Calculated properties

Q: What does r²SCAN with spin-orbit coupling give for rhombohedral Ir4Ge3Sb6Te3 in R-3, no. 148 (temperature: 300, doping: 20)?
A: The conductivity effective mass at an electron concentration of 10²⁰ cm⁻³ and 300 K is 0.47 mₑ, the maximum n-type power factor at room temperature (τ = 10 fs) is 3.8 μW/(cm K²), the peak thermoelectric power factor (PF) for electrons along the most favorable axis at room temperature with a constant relaxation time of 10 fs is 4.6 μW/(cm K²), the p-type conductivity mass at room temperature and a doping level of 10²⁰ cm⁻³ is 0.32 mₑ, the (S²σ)_max for hole doping (CRTA, τ = 10 fs, T = 300 K) is 1.2 μW/(cm K²) and the maximum p-type power factor along the best axis at room temperature (τ = 10 fs) is 1.2 μW/(cm K²).

Q: What does r²SCAN with spin-orbit coupling give for monoclinic CsCuPTeSe2 in P21/c, no. 14 (temperature: 300, doping: 20)?
A: The conductivity effective mass at an electron concentration of 10²⁰ cm⁻³ and 300 K is 1.08 mₑ, the maximum n-type power factor at room temperature (τ = 10 fs) is 7.5 μW/(cm K²), the peak thermoelectric power factor (PF) for electrons along the most favorable axis at room temperature with a constant relaxation time of 10 fs is 12.0 μW/(cm K²), the p-type conductivity mass at room temperature and a doping level of 10²⁰ cm⁻³ is 1.90 mₑ, the (S²σ)_max for hole doping (CRTA, τ = 10 fs, T = 300 K) is 4.7 μW/(cm K²) and the maximum p-type power factor along the best axis at room temperature (τ = 10 fs) is 6.5 μW/(cm K²).